Formula & Case & Functional & Smallest distance between an fluorine atom and any silicon atom [Å] & Smallest distance between an fluorine atom and any nickel atom [Å] & Bader charge q$_{B}$ of the F impurity [e] & Solute-induced expansion normal to the boundary (relative to the clean boundary) [Å] \\
\hline
F interstitial at the (011) twin boundary of MnP-type NiSi & segregant areal density 3.01 nm^-2 & DFT-r2SCAN & 1.63 & 2.06 & -0.92 & 0.55 \\